crystal & symmetry & system & method & remark & result \\
\hline
ruthenium dinitride & Pnnm & vanadium incorporated on the Ru sublattice, 1 in 8 & AM05 & doubtful: it includes the strain energy of another functional's geometry & energy of substitution -1.38 eV \\
La2NTe & P4/nmm & (100) surface, 9.4 Å film & r2SCAN+D3(BJ) & - & density of states N(E) averaged over approximately E$_F$ ± 0.2 eV 0.670 states/eV per atom \\
ordered RbNa$_{0.5}$Li$_{0.5}$Te & P$\bar{4}$m2 & neutral vacancy on the Te sublattice, 24-atom cell & DFT (r2SCAN) & - & average outward relaxation of the first-neighbor shell around the defect -0.080 angstrom; largest atomic shift in the host crystal 0.399 angstrom \\
NbMoCo$_4$ & P$\bar{3}$m1 & - & PBEsol+DMFT & - & largest lasting magnetic moment of any d shell in the paramagnetic regime 0.352 Bohr magnetons; largest instantaneous d-shell moment m$_{inst}$ 1.788 Bohr magnetons; quasi-particle mass in units of the bare band mass 1.430 \\
CaTiIr2Ge & I-4m2 & (100) surface, 6.0 Å film & DFT (r2SCAN) & - & workfunction 3.75 eV \\
ordered GeS$_{0.5}$Te$_{0.5}$ & P2$_1$/m & - & hybrid DFT (HSE06) & - & calculated lowest direct band-gap energy E$_{dir}$ 1.151 eV \\
BaAgZn2Pb & Imm2 & - & DFT (r2SCAN) & - & V/N 25.3 Å³ per atom \\
Ni12P5 & P-1 & neutral P vacancy (10-fold site), 34-atom cell & DFT-LDA & doubtful: the average over energy may be far from the value at the Fermi level itself, and can even change the other way & density of states N(E) averaged over approximately E$_F$ ± 0.4 eV 0.546 states/eV per atom \\
V$_5$Ru$_6$Zn & Cmmm & (010) slab, 18.9 Å film & HISS & - & calculated electronic band gap 0.00 eV \\
AuAgIn$_4$ & P4/mmm & (101) slab, 15.1 Å film & DFT (r2SCAN) & - & mean NN distance 2.835 angstrom; film thickness (nucleus to nucleus) 13.28 angstrom; min. internuclear distance 2.812 angstrom \\
Hf$_2$TiNi & P4/mmm & - & PET-OMat-S (machine-learned potential) & - & elastic stiffness constant C$_{44}$ 64.04 GPa; ν (Hill average) 0.347; longitudinal sound velocity v$_l$ (polycrystalline) 4.021 km/s; transverse elastic wave velocity in the polycrystal 1.945 km/s; Debye temperature derived from elastic moduli 249.5 K \\
Li3NbO4 & I-43m & - & DFT (r2SCAN) & - & E$_f$ -2.70 eV per atom \\
zinc oxide & I4cm & (110) slab, 4.5 Å film & r2SCAN+rVV10 & doubtful: it includes the strain energy of another functional's geometry & surface formation energy 1.28 J m-2 \\
SrCoIrGe2 & F222 & - & MS-PBEl & - & density of states N(E) averaged over approximately E$_F$ ± 0.4 eV 0.347 states/eV per atom \\
L12 Pt3In & Pm-3m & Ag substituting for Pt, 1 in 24 & r2SCAN+SOC & doubtful: it includes the strain energy of another functional's geometry & energy of substitution 0.38 eV \\
AlIn3N3As & Pm & - & hybrid DFT (HSE06) & - & calculated electronic band gap 0.00 eV \\
Nb$_5$Mo$_3$ & P4/mmm & neutral vacancy on the Mo sublattice (site 2 of 2), 32-atom cell, Nb-rich & DFT (PBEsol) & - & energy of formation 2.76 eV \\
TiPt$_4$S$_3$Se$_7$ & P3m1 & neutral Se on the S site (site 3 of 3), 45-atom cell, from the pure elements & HSE06+D3(BJ) & doubtful: it includes the strain energy of another functional's geometry & energy of formation -0.02 eV \\
YInI$_6$ & C2 & two-dimensional structure, 2 layers & r2SCAN+D3(BJ) & - & CBM depth below vacuum 4.64 eV \\
MgAg2TeSe4 & Imma & Li substituting for Mg, 1 in 4 & hybrid DFT (HSE06) & - & energy of substitution 1.16 eV \\
BeCd$_3$S$_4$ & P$\bar{4}$3m & As incorporated on the S sublattice, 1 in 16 & DFT (r2SCAN) & - & energy of substitution 2.72 eV \\
Ti3Al & I4/mmm & neutral B interstitial, 36-atom cell & rev-vdW-DF2 & - & density of states N(E) averaged over approximately E$_F$ ± 0.4 eV 1.062 states/eV per atom \\
Sr2Zn3InGe4 & P-4m2 & Si substituting for Ge (site 3 of 3), 12.5% Si & DFT (PBEsol) & doubtful: the k-mesh, or the interpolation on it, may be too coarse & density of states N(E) averaged over approximately E$_F$ ± 0.4 eV 0.184 states/eV per atom \\
CaMnIn$_5$ & P4/mmm & neutral vacancy on the In sublattice (12-fold site), 28-atom cell & DFT (r2SCAN) & - & density of states N(E) averaged over approximately E$_F$ ± 0.4 eV 0.420 states/eV per atom; net spin magnetization integrated over the cell 0.000 Bohr magnetons; maximum atom-resolved spin moment 3.880 Bohr magnetons \\
RuIr3 & Pm-3m & (111) surface, 11.0 Å film & r2SCAN+SOC & - & density of states N(E) averaged over approximately E$_F$ ± 0.2 eV 1.208 states/eV per atom \\
Bi$_2$SeTe$_2$ & C2/m & - & HSE06+D3 & - & V/N 32.6 Å³ per atom \\
ZrTa$_2$ & P6$_3$/mmc & - & EAM (force field) & without LO-TO splitting & maximum zone-center phonon frequency (no LO-TO splitting) 204 cm-1 \\
Ag4ZnIn2 & C2/m & (001) surface, 14.6 Å film & DFT (r2SCAN) & - & mean NN distance 2.748 angstrom; film thickness (nucleus to nucleus) 12.32 angstrom; min. internuclear distance 2.673 angstrom \\
C40 TaSi2 & P6422 & Sb substituting for Ta, 16.7% Sb & SG4 & - & density of states N(E) averaged over approximately E$_F$ ± 0.4 eV 0.273 states/eV per atom \\
Au$_5$Cu & - & slab model of the (010) surface, about 8 Å thick ({11-20} on the underlying hexagonal axes) & hybrid DFT (HSE06) & - & calculated electronic band gap 0.00 eV \\
L12 SnNi$_3$ & - & - & PET-OMat-S (machine-learned potential) & - & B$_0$ 163 GPa \\
CaRhSb$_2$ & P4/nmm & - & DFT-LDA & - & calculated electronic band gap 0.00 eV \\